Simulation summary

We ran phonons alone in r²SCAN, at 300 K on ScTcGe [P-62m] (spin-orbit: if heavy) and found that its phonon-limited resistivity at 300 K is 146.81 μΩ cm and its mean free path of electrons at 300 K in r2SCAN, with any correction for spin-orbit coupling is 2.3 nm.
We ran phonons alone in r²SCAN, at 300 K on Y2MoRu3 [P63/mmc] (spin-orbit: if heavy) and found that its phonon-limited resistivity at 300 K is 56.99 μΩ cm and its mean free path of electrons at 300 K in r2SCAN, with any correction for spin-orbit coupling is 3.5 nm.
When Fe5Co6Si [Immm] is calculated with phonons alone in PBEsol, with the spins held in order, at 300 K, the phonon-limited resistivity at 300 K is 5.56 μΩ cm and the phonon-limited mean free path of electrons at 300 K is 28.2 nm.
When Mn3Pt12Ga [Im-3m] is calculated with phonons alone in PBEsol, with the spins held in order, at 300 K, the phonon-limited resistivity at 300 K is 12.42 μΩ cm and the phonon-limited mean free path of electrons at 300 K is 8.8 nm.